{"formula": "xenotime TmPO4", "xc": "revPBE", "remark": "the highest of several in any direction", "LO(Γ) frequency [cm^-1]": 1129}
{"formula": "beta-Ag2MoO4", "xc": "revPBE", "remark": "the highest of several", "LO(Γ) frequency [cm^-1]": 821}
{"formula": "anatase TiO2", "xc": "DFT (PBE)", "remark": "the highest of several in any direction", "LO(Γ) frequency [cm^-1]": 815}
{"formula": "ferroelectric NaNO2", "xc": "HSEsol", "remark": "the highest of several in any direction", "LO(Γ) frequency [cm^-1]": 1501}
{"formula": "xenotime-type ScPO4", "xc": "r2SCAN meta-GGA", "remark": "the highest of several in any direction", "LO(Γ) frequency [cm^-1]": 1203}
{"formula": "zircon-type YPO4", "xc": "HSE06 hybrid DFT", "remark": "the highest of several in any direction", "LO(Γ) frequency [cm^-1]": 1202}
{"formula": "ZrSnS3", "sg": "Pnma", "xc": "r²SCAN0", "remark": "the highest of several in any direction", "LO(Γ) frequency [cm^-1]": 350}
{"formula": "rhombohedral Sb2Te3", "sg": "R-3m", "xc": "r²SCAN+D3", "remark": "the highest of several in any direction", "LO(Γ) frequency [cm^-1]": 165}
{"formula": "RbClO3", "sg": "R3m", "xc": "r²SCAN+D4", "remark": "the highest of several in any direction", "LO(Γ) frequency [cm^-1]": 1023}
{"formula": "Ca(OH)2", "sg": "P-3m1", "xc": "DFT (PBEsol)", "remark": "the highest of several in any direction", "LO(Γ) frequency [cm^-1]": 3676}
{"formula": "corundum-type Mg4Ta2O9", "sg": "P-3c1", "xc": "HSEsol", "remark": "the highest of several in any direction", "LO(Γ) frequency [cm^-1]": 830}
{"formula": "monoclinic Ga2S3", "xc": "HSE06 hybrid DFT", "remark": "the highest of several in any direction", "LO(Γ) frequency [cm^-1]": 437, "experiment": "Ga2S3 (γ, F-43m): zone-centre LO phonon 10.8 THz, or 360 cm⁻¹ (298 K, infrared reflectivity)"}
{"formula": "orthorhombic PdSe2", "xc": "RPBE", "remark": "it relaxed far from the starting structure; the highest of several in any direction", "LO(Γ) frequency [cm^-1]": 238}
{"formula": "cubic SrTiO3", "sg": "Pm-3m", "xc": "HSE06 hybrid DFT", "remark": "the highest of several", "LO(Γ) frequency [cm^-1]": 782}
{"formula": "BiTeI", "sg": "P3m1", "xc": "PBE+D3", "remark": "the highest of several in any direction", "LO(Γ) frequency [cm^-1]": 153}
{"formula": "chalcopyrite CuGaS2", "xc": "DFT (PBE)", "remark": "the highest of several in any direction", "LO(Γ) frequency [cm^-1]": 365}